With HSE06, we obtain for a Sr dopant on a Hf site neighboring a W dopant on a Hf site in monoclinic HfO₂ (charge +1, spin 1/2, about C1 symmetry, nucleus: O with 1 O at 2.07 Å and 4 Hf at 2.21 to 2.49 Å, 2.07 Å from the atom with the most spin) (remark: this charge is never the stable one) an isotropic hyperfine interaction with the oxygen-17 nucleus of -81.0 MHz, an anisotropic ¹⁷O hyperfine coupling constant b (A∥ = a + 2b) of -72.3 MHz, a ¹⁷O CQ of -6.55 MHz, an asymmetry parameter η of 0.06, a spin density integrated over the atom's Voronoi cell of 0.441 electrons and a s-orbital spin population in the atom's PAW sphere of 0.013 electrons.
Calculations on Ge on Al's site next to Mg on Al's site in alpha-Al2O3 (space group R-3c) (charge +1, spin 1/2, about C1 symmetry, nucleus: O with 3 Al at 1.85 to 2.22 Å and 1 Mg at 2.01 Å, with the most spin) with HSE06 (remark: HSE06, which gave the structure, may spread the hole too far) yield an isotropic hyperfine interaction with the oxygen-17 nucleus of -40.2 MHz, an anisotropic ¹⁷O hyperfine coupling constant b (A∥ = a + 2b) of -107 MHz, a ¹⁷O CQ of -12.6 MHz, an asymmetry parameter η of 0.12, a spin density integrated over the atom's Voronoi cell of 0.680 electrons and a s-orbital spin population in the atom's PAW sphere of 0.010 electrons.
Calculations on an Os dopant on a Zr site in monoclinic ZrO₂ (charge +3, spin 1/2, about C1 symmetry, nucleus: O with 1 Os at 1.96 Å and 2 Zr at 2.16 to 2.17 Å, 1.96 Å from the atom with the most spin) with r2SCAN on HSE06 geometries (remark: in a test radical the isotropic part was over 25% off the all-electron value) yield an isotropic hyperfine interaction with the oxygen-17 nucleus of -2.72 MHz and an anisotropic ¹⁷O hyperfine coupling constant b (A∥ = a + 2b) of -5.12 MHz.